Ru(0001)-(2×2) with 0.25 ML of O in hcp sites, C atom (bonded to N and 2 C; 2.1 Å above the adsorbate-free surface's top heavy atom) of intact adsorbed benzotriazole, surface concentration Γ = 0.99 nm⁻²; RPBE ΔSCF on r²SCAN+rVV10 geometries (remark: not checked against measurements); core-level C 1s binding-energy shift (relative to C bonded to N and 2 C in gaseous benzotriazole, 1.38, 1.40 and 1.41 Å from its heavy neighbours, after adding the adsorbate-free surface's work function): -0.71 eV
hydroxylated α-Al2O3(0001), with 15.3 bridging OH per nm², C atom (in C3H9Si; bonded to 3 H and Si; one of 3 alike) of the adsorbed product of the step O-H* + SiMe3Cl → O-SiMe3* + HCl, coverage 0.73 per nm²; r²SCAN ΔSCF on r²SCAN+rVV10 geometries (remark: not checked against measurements; the product may have lower forms); C 1s photoelectron line shift in binding energy, with C coordinated to 3 H and one Si in TMCS vapor set to zero: -1.78 eV; initial-state part of the C 1s shift (relative to C bonded to 3 H and Si in gaseous SiMe3Cl): -0.85 eV; final-state (screening) part of the C 1s shift (relative to C bonded to 3 H and Si in gaseous SiMe3Cl): -0.93 eV
bare Ir(111) surface, C atom (in CH3; bonded to 3 H, and to Ir of the surface) of the adsorbed product of the step SiMe3* → SiMe2* + Me* (earlier: SiMe3(NMe2) dissociates at its bond to NMe2), surface concentration Γ = 0.98 nm⁻²; RPBE ΔSCF on r²SCAN+rVV10 geometries (remark: not checked against measurements; the product may have lower forms); C 1s BE shift from C attached to 3 H and one Si in TMSDMA vapor, after addition of the adsorbate-free substrate's work function: -1.40 eV
4H-SiC (P63mc), Mg on Si's site next to interstitial H, 4H polytype, charge -1, on the Si site with 4 C at 1.88 to 1.89 Å, atom: C with 3 Si at 1.80 to 1.83 Å and 1 Mg at 2.00 Å, 2.0 Å from the defect; HSE06 ΔSCF on r²SCAN geometries (remark: such values missed their lab check); ΔE$_B$(C 1s) relative to the same site in the perfect lattice: -1.61 eV; C 1s XPS chemical shift vs. the mean of all carbon sites in the defect-free crystal: -1.63 eV
dehydrated a-SiO$_2$ surface carrying free OH groups (1.4 per nm²) alongside strained, exposed Si atoms, C atom (bonded to H and 2 C; one of 3 alike) of intact adsorbed pyridine, surface concentration Γ = 0.69 nm⁻²; PBEsol ΔSCF on r²SCAN+rVV10 geometries (remark: not checked against measurements; one small patch, and a learned potential made the glass; the surface is metastable, as it has a lower form; less sure, as electrons probably drifted into a level that the hole pulls down); core-level C 1s binding-energy shift (relative to C bonded to H and 2 C in gaseous pyridine, 1.39 and 1.39 Å from its heavy neighbours): 1.19 eV
hydroxylated ($\bar{1}$11) surface of monoclinic ZrO$_2$ with 4.5 bridging OH groups per nm², C atom (bonded to 3 H and Si; one of 3 alike) of intact adsorbed SiMe3Cl, surface concentration Γ = 0.75 nm⁻²; PBEsol ΔSCF on r²SCAN+rVV10 geometries (remark: not checked against measurements; at best metastable, as a reacted form is lower); C 1s photoelectron line shift in binding energy, with C coordinated to 3 H and one Si in TMCS vapor set to zero: -0.35 eV
clean (110)-oriented NiAl surface, C atom (in C4F4; bonded to 2 C, and to Ni and Al of the surface) of reacted hexafluorobutadiene (split into 2 × F (on Al) and C4F4 (on Al and Ni)), surface concentration Γ = 1.08 nm⁻²; RPBE ΔSCF on r²SCAN+rVV10 geometries (remark: not checked against measurements; other products may be lower); core-level C 1s binding-energy shift (relative to C bonded to 2 C and F in gaseous C4F6, after adding the adsorbate-free surface's work function): -5.08 eV
bare Mo(110), C atom (bonded to 2 H, C and Zn, and to Mo of the surface) of intact adsorbed ZnEt2, coverage 0.89 per nm²; r²SCAN ΔSCF on r²SCAN+rVV10 geometries (remark: not checked against measurements; at best metastable, as a reacted form is lower); core-level C 1s binding-energy shift (relative to C bonded to 2 H, C and Zn in gaseous ZnEt2, after adding the adsorbate-free surface's work function): -1.05 eV; initial-state part of the C 1s shift (relative to C bonded to 2 H, C and Zn in gaseous ZnEt2, after adding the adsorbate-free surface's work function): 1.67 eV; final-state (screening) part of the C 1s shift (relative to C bonded to 2 H, C and Zn in gaseous ZnEt2, after adding the adsorbate-free surface's work function): -2.72 eV
bare Cu(111) surface, C atom (in C6H6N; bonded to H and 2 C, and to Cu of the surface) of the adsorbed product of the step aniline → NHPh* + H* (aniline dissociates at a bond to H), surface concentration Γ = 1.14 nm⁻²; RPBE ΔSCF on r²SCAN+rVV10 geometries (remark: not checked against measurements; the product may have lower forms); ΔBE(C 1s) vs. C bonded to H and 2 C in C6H5NH2(g) (heavy-neighbor distances 1.39 and 1.40 Å, adsorbate-free surface work function added): -0.91 eV
clean (100)-oriented TiN surface, C atom (bonded to 3 H and C) of intact adsorbed BuOH, surface concentration Γ = 0.86 nm⁻²; RPBE ΔSCF on r²SCAN+rVV10 geometries (remark: not checked against measurements; the hole is probably overscreened in this small cell); core-level C 1s binding-energy shift (relative to C bonded to 3 H and C in gaseous BuOH, after adding the adsorbate-free surface's work function): -1.63 eV
Si(100)-(2×1), with one OH and one H on each dimer, and every OH on the same side of the row, C atom (in C3H9Si; bonded to 3 H and Si; one of 3 alike) of the adsorbed product of the step O-H* + SiMe3(NMe2) → O-SiMe3* + HNMe2, coverage 0.85 per nm²; PBEsol ΔSCF on r²SCAN+rVV10 geometries (remark: not checked against measurements; the product may have lower forms); C 1s BE shift referenced to C attached to 3 H and one Si in TMSDMA vapor: -1.15 eV
OH-terminated m-HfO$_2$($\bar{1}$11) (terminal OH: 2.3 nm⁻², bridging OH: 2.3 nm⁻²), C atom (in C3H9Si; bonded to 3 H and Si; one of 3 alike) of reacted SiMe3Cl (split into C3H9Si (on O) and Cl (on Hf)), surface concentration Γ = 0.76 nm⁻²; PBEsol ΔSCF on r²SCAN+rVV10 geometries (remark: not checked against measurements; other products may be lower); C 1s photoelectron line shift in binding energy, with C coordinated to 3 H and one Si in TMCS vapor set to zero: -0.89 eV
SiO$_2$/4H-SiC(11$\bar{2}$0), C atom (bonded to 4 Si at 1.83 to 2.10 Å; 1.3 Å from the defect's centre; 0.7 Å into the 4H-SiC from the interface) at an O vacancy (charge 0; 0.6 Å into the amorphous SiO2 from the interface) in a stack; PBEsol ΔSCF on HSE06 geometries (remark: atoms' shifts narrowly missed their lab check; one small model of the interface); ΔE$_B$(C 1s) relative to the same atom in the defect-free system: -1.35 eV; initial-state part of the defect-induced C 1s BE shift (same atom, with vs. without the defect): -1.00 eV; ΔE$_B$^final(C 1s), screening term only, vs. the same atom without the defect: -0.35 eV
InGaZnO$_4$ (amorphous, bare surface), C atom (in C2H5S; bonded to 2 H, C and S) of reacted EtSH (split into C2H5S (on Zn) and H (on O)), surface concentration Γ = 0.86 nm⁻²; PBEsol ΔSCF on r²SCAN+rVV10 geometries (remark: not checked against measurements; one small patch, and a learned potential made the glass; other products may be lower); core-level C 1s binding-energy shift (relative to C bonded to 2 H, C and S in gaseous EtSH): -0.53 eV
bare W(110) surface, C atom (in C8H22MoN4; bonded to 2 H and N, and to W of the surface) of reacted Mo(NMe2)4 (split into C8H22MoN4 (on W) and 2 × H (on W)), surface concentration Γ = 0.88 nm⁻²; r²SCAN ΔSCF on r²SCAN+rVV10 geometries (remark: not checked against measurements; other products may be lower); core-level C 1s binding-energy shift (relative to C bonded to 3 H and N in gaseous Mo(NMe2)4, after adding the adsorbate-free surface's work function): -1.94 eV; initial-state part of the C 1s shift (relative to C bonded to 3 H and N in gaseous Mo(NMe2)4, after adding the adsorbate-free surface's work function): 0.95 eV; final-state (screening) part of the C 1s shift (relative to C bonded to 3 H and N in gaseous Mo(NMe2)4, after adding the adsorbate-free surface's work function): -2.89 eV
β-Si$_3$N$_4$ (0001) with surface densities of 6.0 nm⁻² for NH$_2$ and 6.0 nm⁻² for NH, C atom (bonded to 3 H and C; one of 3 alike) of intact adsorbed GaEt3, surface concentration Γ = 0.67 nm⁻²; PBEsol ΔSCF on r²SCAN+rVV10 geometries (remark: not checked against measurements); ΔBE(C 1s) vs. C bonded to 3 H and C in GaEt3(g): -1.89 eV